Crystal & Space group & Theory & Energy to sulfide it with H2S [eV per H₂S] \\
\hline
monoclinic CaLaMgTaO$_{6}$ & P2$_{1}$, no. 4 & r²SCAN & -0.14 \\